Simulation summary

Formula, Symmetry, Case, experimental value, Functional, Remark, Result
Zn4P6N12S, I-43m, -1.5% uniaxial strain along [111], -, DFT (PBEsol), -, V/N 11.8 Å³/atom
BiIn4Ag2SbSe4, "C222, #21", -, -, PBEsol+D3, -, computed bandgap energy 0.00 eV
CrInF6 (chromium indium fluoride), "R-3, #148", -, -, MACE-MPA-0 (machine-learned potential), without LO-TO splitting, highest optical phonon frequency at Γ 605 1/cm
AuAgSn4 intermetallic, "Imma, #74", -, -, r2SCAN meta-GGA, -, ΔHf 0.04 eV per atom
Cu4Ni5Ge2Sb, "P3m1, #156", -, -, vdW-DF, "doubtful: the cells may differ in a second way, such as a distortion that only some of them made, so their differences needn't come from the stated change", D(E) averaged from about 0.4 eV below to about 0.4 eV above EF 0.494 states/eV per atom
Ti2TaRh, Ama2, -, -, HSE06 hybrid DFT, doubtful: it includes the strain energy of another functional's geometry, ΔHf -0.47 eV per atom
Pt4Cu2InGa intermetallic, "P4/mmm, #123", -, -, DFT (PBEsol), -, V/N 14.5 Å³/atom
perovskite ScYO3, -, +0.5% [100] uniaxial strain, "unstrained ScYO3 (perovskite, Pnma): density 4.931 g/cm³ (from unit-cell volume)", r2SCAN meta-GGA, -, unit-cell parameter a 5.752 angstrom; cell parameter along the b axis 7.910 angstrom; unit-cell edge length c 5.422 angstrom; ρ 4.896 g/cm³; mean NN distance 2.122 angstrom; distance from scandium to the closest atom in its first coordination shell 2.087 angstrom
CdI2-type TiTe2, -, +1% [11-20] uniaxial strain, -, PBEsol+DMFT, -, max. long-lived d moment (PM state) 0.120 Bohr magnetons; largest instantaneous d-electron local moment 1.544 Bohr magnetons; quasiparticle mass enhancement 1.152
Nb10Sn7 intermetallic, "P-31m, #162", lattice parameters set to Nb10Pb7 values, -, DFT (PBEsol), -, D(E) averaged from about 0.4 eV below to about 0.4 eV above EF 0.653 states/eV per atom; shear modulus (VRH average) 47.97 GPa; Young's modulus E in the Hill approximation 122.7 GPa; C11 185.1 GPa; C12 86.66 GPa; C13 61.53 GPa
NbNi intermetallic, "Pmma, #51", +2.4% [001] uniaxial strain, -, PET-OMat-S (machine-learned potential), -, "strain energy 5.792 meV per atom; σ (uniaxial, tension positive) 5.167 GPa"
La6GdSe8, Fm-3m, -, -, DFT (PBEsol), -, D(E) averaged from about 0.4 eV below to about 0.4 eV above EF 0.833 states/eV per atom; spin polarization around the Fermi energy -39.58 %; largest local magnetic moment (spin contribution) 6.867 Bohr magnetons
CoPt2Cu3 intermetallic, "Pmmm, #47", +1.5% (001) biaxial strain, -, r2SCAN meta-GGA, -, "D(E) averaged from about 0.2 eV below to about 0.2 eV above EF 0.491 states/eV per atom; spin polarization around the Fermi energy -34.07 %; largest local magnetic moment (spin contribution) 2.207 Bohr magnetons; orbital magnetic moment of the most magnetic element 0.056 Bohr magnetons; strain energy 5.534 meV per atom; average in-plane normal stress (+ tensile, − compressive) 4.564 GPa"
AlInB2As4, "I-42m, #121", -, -, DFT (PBEsol), -, shear modulus (VRH average) 53.41 GPa; Young's modulus E in the Hill approximation 133.5 GPa; C11 129.4 GPa; C12 65.70 GPa; C13 60.83 GPa
Ni3Pd2PtMnFe, "Pm, #6", pressurized to 6 GPa, -, PBEsol+DMFT, -, max. long-lived d moment (PM state) 3.592 Bohr magnetons; largest instantaneous d-electron local moment 3.739 Bohr magnetons
Zr3NiO (zirconium nickel oxide), "Cmcm, #63", -0.5% [100] uniaxial strain, -, PBEsol+DMFT, -, max. long-lived d moment (PM state) 0.043 Bohr magnetons; largest instantaneous d-electron local moment 1.060 Bohr magnetons; quasiparticle mass enhancement 1.058